Computed values

Crystal & Symmetry & Method & Optical absorption per unit volume of a small spherical particle in water between 400 and 700 nm [μm²/μm³] & Optical absorption per unit volume of a small spherical particle in water between 700 and 1350 nm [μm²/μm³] \\
\hline
YNiBC & #129 & r2SCAN & 17 & 5.8 \\
W3MoCr4 & P4/mmm & r2SCAN & 8.3 & 3.4 \\